| compound | space group | system | theory | remark | result | experimental value |
|---|---|---|---|---|---|---|
| Pb2TiSnO6 | Fm-3m | +1% uniaxial strain along [110] | DFT (PBE) | doubtful | electron effective mass m* 0.31 m₀ | - |
| AuNi3 | R-3m | on the lattice of AuCu3 | DFT (PBE) | - | mean density of states in a window of roughly ±0.2 eV centred on EF 1.492 states/eV per atom; ⟨vF⟩ 2.309 10⁵ m/s; spin polarization ratio near the Fermi energy -75.08 %; largest atomic spin magnetic moment 0.689 μB | - |
| Pt2ReGa | Fm-3m | - | WC | - | mean density of states in a window of roughly ±0.2 eV centred on EF 1.155 states/eV per atom; ⟨vF⟩ 2.878 10⁵ m/s | - |
| α-Sn | Fd-3m | - | DFT (PBEsol) | - | unit-cell parameter a 6.523 Å; ρ 5.683 g/cm^3; average nearest-neighbor distance 2.824 Å; shortest Sn–neighbor distance in the first coordination shell 2.824 Å; longest Sn bond length in the first coordination shell 2.824 Å | a = 6.491 Å (α, diamond, 298 K), density = 5.76 g/cm³ (α, 293 K) |
| ordered HfW0.5Mo1.5N3 | No. 156 | -0.75% biaxial strain in the (0001) plane | r2SCAN meta-GGA | - | mean density of states in a window of roughly ±0.4 eV centred on EF 0.337 states/eV per atom; energy relative to the unstrained structure 2.230 meV/atom; avg. in-plane stress (+ = tension) -4.529 GPa | - |
| MoSeTe | No. 160 | +1.2% biaxial strain in the (0001) plane | PET-OMat-S+D3(BJ) (machine-learned potential) | without LO-TO splitting | highest optical phonon frequency at Γ 315 cm⁻¹ | - |
| AlCu2Co | No. 65 | - | vdW-DF-cx | doubtful: it includes the strain energy of another functional's geometry | ΔHf -0.03 eV per atom | - |
| AlCuPt | No. 107 | at 3 GPa | PET-OMat-S (machine-learned potential) | - | volume 13.6 Å^3/atom | - |